Calculated properties

Crystal; Space group; System; Functional; Remark; Result; observed
(001)-oriented tetragonal barium dioxide surface; I4/mmm; film thickness 13.7 Å; r2SCAN+rVV10; -; E_vac − E_VBM 4.64 eV; -
trigonal Ba₂OS; P3m1; -; HSE06@PBE; -; calculated band-gap energy 3.40 eV; -
cubic perovskite strontium titanium trioxide; -; -; HSE03; -; calculated band-gap energy 2.93 eV; band gap = 3.2 eV (bulk)
hexagonal N₃TaW₂; P-6m2; -; PET-OMat-S (machine-learned potential); -; "Voigt–Reuss–Hill shear modulus 147.7 GPa; polycrystalline Young's modulus (Hill) 387.3 GPa; stiffness matrix element C11 585.5 GPa; stiffness matrix element C12 189.5 GPa; stiffness matrix element C13 240.7 GPa; stiffness matrix element C33 562.3 GPa"; -
CoCu; P-6m2; (11-20) surface, 4.9 Å film; DFT (PBEsol); -; "average nearest-neighbor distance 2.349 Å; slab thickness between the outermost nuclei 3.627 Å; minimum nearest-neighbour distance 2.301 Å"; -
tetragonal BiInN₄Sc₂; P4/mmm; neutral V(N) (next to 2 In and 4 Sc), 32-atom simulation cell, with respect to the elemental phases; DFT (PBEsol); -; E_f 2.49 eV; -
monoclinic CsF₂N₂Re; C2/c; -; DFT (PBEsol); -; ΔE_f -1.06 eV/atom; -
A15 HgTi₃; -; neutral V(Hg), supercell size: 32 atoms, chemical potential limit: Ti-rich; r2SCAN meta-GGA; doubtful: it includes the strain energy of another functional's geometry; E_f 3.28 eV; -
BN (boron nitride); -; free-standing 2D crystal; HSE06@PBE; -; E_vac − E_VBM 6.64 eV; -
(11-20)-oriented rhombohedral AlN₄Y₃ surface; R-3m; film thickness 5.0 Å; PET-OMat-S+D3(BJ) (machine-learned potential); -; surface energy γ 2.54 J/m2; -
(100)-oriented tetragonal Hg₂MgS₂Se surface; I-4m2; film thickness 8.4 Å; HSE03; -; calculated lowest direct bandgap 1.720 eV; -
orthorhombic HgMg₂SeTe₃Zn; Aem2; -; MACE-MPA-0 (machine-learned potential); -; "speed of sound (shear waves, polycrystal) 1.719 km/s; θ_D from elastic constants 180.3 K"; -